Computed values

Task: estimate the HSE06 on r2SCAN geometries result for a Ga atom (with a share of the trapped electrons; neighbours O at 1.88, 1.94, 2.11 and 2.24 Å; nearest metal Ga at 2.46 Å; 1.87 Å from the defect) at an O vacancy (charge 0; the missing O was bonded to 3 Ga; nearest metals Ga at 1.5 Å, Ga at 1.9 Å, Ga at 2.2 Å, Ga at 3.1 Å and Zn at 3.4 Å) in amorphous Ga-Zn-O with Ga:Zn = 2:1 (remark: such values missed their lab check; a learned potential made the glass; includes a lasting rearrangement of the glass).
Answer: quadrupole interaction constant C_Q of the ⁷¹Ga nucleus 24.0 MHz and EFG tensor asymmetry 0.66